DFT results

| formula | system | method | remark | migration barrier over 10 Å from the lowest-energy site [eV] |
|---|---|---|---|---|
| interstitial Ti atom in amorphous hydrogenated silicon carbonitride, a-SiCN:H, containing 21 at.% H | charge: 0, configurational average over supercells | r²SCAN+rVV10 on r²SCAN geometries | not checked against measurements; the glass is a bond-switching model; a saddle is unconfirmed; the guest binds to a flaw of the glass in some cells; a lower path may be missing | 4.21 |